First-principles data

r²SCAN predicts that Gd3NbO7 in P-1 has an electron density of states mass of 3.7 m_e, an effective density of conduction states at 300 K of 1.8e+20 per cm³, a distance to the next conduction band of its spin of 0.08 eV, a distance to the conduction bottom of the other spin of 0.00 eV, a hole mass of 4.0 m_e and a hole density of states mass of 2.7 m_e.

r²SCAN gives PbBeF4 in I41/amd, no. 141 an electron density of states mass of 6.1 m_e, an effective density of conduction states at 300 K of 3.8e+20 per cm³, a distance to the next conduction band of 0.19 eV, a hole mass of 2.7 m_e, a hole density of states mass of 8.0 m_e and an effective density of valence states at 300 K of 5.7e+20 per cm³.

r²SCAN+rVV10 gives C8H16CuN4O2 in P-1 an electron density of states mass of 17 m_e, an effective density of conduction states at 300 K of 1.8e+21 per cm³, a distance to the next conduction band of its spin of 2.98 eV, a hole mass of 39 m_e, a hole density of states mass of 14 m_e and an effective density of valence states at 300 K of 1.3e+21 per cm³.

r²SCAN predicts that NaCdGaF6 in P-31c, no. 163 has an electron density of states mass of 0.51 m_e, an effective density of conduction states at 300 K of 9.1e+18 per cm³, a distance to the next conduction band of 1.75 eV, a hole mass of 3.6 m_e, a hole density of states mass of 13 m_e and an effective density of valence states at 300 K of 1.1e+21 per cm³.